DFT results

According to PET-OMat-S (machine-learned potential), LaCe3Ni4Bi4 (space group P-43m) has an enthalpy of formation of -0.62 eV atom⁻¹.